- kesterite Cu2ZnSnSe4 [I-4, tetragonal]: r2SCAN r2SCAN-calculated gap in the absence of spin-orbit effects 0.08 eV [measured: band gap 1.0 eV (kesterite, approximate value)]
- Rb2NaScBr6 (rubidium sodium scandium bromide) [I4/m, tetragonal]: r2SCAN r2SCAN-calculated gap in the absence of spin-orbit effects 3.66 eV
- Zn2SiO5 [Imm2, orthorhombic]: r2SCAN r2SCAN-calculated gap in the absence of spin-orbit effects 2.93 eV
- CsPH2 [Imm2, orthorhombic]: r2SCAN r2SCAN-calculated gap in the absence of spin-orbit effects 2.11 eV
- KLiMgBr4 (potassium lithium magnesium bromide) [P2_1/m, monoclinic]: r2SCAN r2SCAN-calculated gap in the absence of spin-orbit effects 4.72 eV
- CaPb2O2Cl2 [C2/m, monoclinic]: r2SCAN r2SCAN-calculated gap in the absence of spin-orbit effects 2.88 eV
- C19H16N2 [P-1, triclinic]: r2SCAN r2SCAN-calculated gap in the absence of spin-orbit effects 2.45 eV
- LiTlSrBr4 (lithium thallium strontium bromide) [P2_1/m, monoclinic]: r2SCAN r2SCAN-calculated gap in the absence of spin-orbit effects 4.45 eV
- AgScP2Se6 [P-31c, trigonal]: r2SCAN r2SCAN-calculated gap in the absence of spin-orbit effects 1.74 eV
- LaCuOTe [P4/nmm, tetragonal]: r2SCAN r2SCAN-calculated gap in the absence of spin-orbit effects 1.49 eV [measured: band gap 2.3 eV (ZrCuSiAs type)]
- Ba2SrO3 (barium strontium oxide) [Immm, orthorhombic]: r2SCAN r2SCAN-calculated gap in the absence of spin-orbit effects 2.58 eV
- NaSbO3 [Fd-3m]: r2SCAN r2SCAN-calculated gap in the absence of spin-orbit effects 2.48 eV [measured: NaSbO3 (ilmenite, R-3): band gap 3.6 eV]
- Sc2(SO4)3 [R-3c]: r2SCAN r2SCAN-calculated gap in the absence of spin-orbit effects 5.06 eV
- InIBr4 [C2/c, monoclinic]: r2SCAN r2SCAN-calculated gap in the absence of spin-orbit effects 2.27 eV
- K2AgAuH6 [I4/mmm]: r2SCAN r2SCAN-calculated gap in the absence of spin-orbit effects 1.71 eV
- CsHg5Cl11 [C2/m]: r2SCAN r2SCAN-calculated gap in the absence of spin-orbit effects 3.08 eV